Q: What does DFT-r2SCAN give for AlGa$_5$N$_6$ (space group P3m1, #156)?
A: The calculated energy gap is 2.61 eV.

Q: What does MACE-MPA-0 (machine-learned potential) give for PdTiSi (space group P$\bar{6}$2m, #189)?
A: The formation energy is -0.80 eV/atom.

Task: estimate the DFT-PBEsol result for AgScCa$_2$O$_4$ (space group P4/mmm, #123).
Answer: electron band mass 0.99 m₀

Q: What does DFT-r2SCAN give for half-Heusler IrTiAs?
A: The second-order elastic constant C$_{44}$ is 85.67 GPa, the VRH Poisson's ratio is 0.332, the longitudinal wave velocity of the polycrystalline aggregate is 5.246 km s⁻¹, the speed of sound (shear waves, polycrystal) is 2.630 km s⁻¹ and the Debye temperature derived from elastic moduli is 340.5 K.